titanium disilicide (TiSi2) (Cmcm, #63), Rh on the Ti site (Rh_Ti); DFT (r2SCAN); Bader charge of Rh -1.06 e; magnetic moment of Rh 0 μB; relaxation volume 2.3 Å³; shortest Rh-Si distance 2.40 Å
bare Rh(111) slab, surface Rh atom (bonded to 9 Rh, and to Mo of the adsorbate; level with the adsorbate-free surface's top heavy atom) beside the adsorbed product of the step MoOCl4 → MoOCl3* + Cl*, coverage 1.01 × 10¹⁴ cm⁻²; r²SCAN on r²SCAN+rVV10 geometries (remark: the product may have lower forms); Bader charge of Rh (ground state) -0.15 e; Bader charge of Rh (with the core hole, counting its charge) -0.25 e